Computed values

1. B2Ni2Sc (space group #139): DFT (r2SCAN) ⟨μ_spin(Ni)⟩ including induced moments 0.18 μ_B
2. Cu2IrZr3 (space group #65), 193Ir Mössbauer spectrum: DFT (r2SCAN) electric quadrupole splitting at the iridium nucleus 1.86 mm/s, EFG tensor eigenvalue V_zz for Ir 11.5 ×10²¹ V/m², EFG asymmetry parameter η at the Ir site 0.53
3. Cs5N6Re2 (space group #15): r2SCAN+rVV10 distance to the convex hull 41 meV per atom, cohesive energy of the solid 4.21 eV/atom, crystal density 5.77 g/cm3, energy of formation including the spin-orbit interaction -0.453 eV/atom
4. CuSbS2(001) on a PbS(111) substrate: r2SCAN+rVV10 with HSE06 band edges (remark: this method missed its lab check) CBO (CuSbS2 relative to PbS) 0.33 eV
5. Pt9Rh2Zn (space group #123): DFT (r2SCAN) Weiss constant θ 75 K
6. CuK2NbS4 (space group #70), using the r2SCAN-rVV10 relaxed structure: G₀W₀@HSE06 calculated band gap E_g 3.7 eV
7. CeIrAl4Si2 (space group P4/mmm): DFT (r2SCAN) EFG tensor eigenvalue V_zz for Ir 10.2 ×10²¹ V/m², EFG asymmetry parameter η at the Ir site 0.26, Ir NQCC (absolute value) 202 MHz, frequency of the uppermost Ir NQR line 102 MHz
8. Ba2NiZn2 (space group R-3m): DFT (r2SCAN) magnetization M 0.0 μB per atom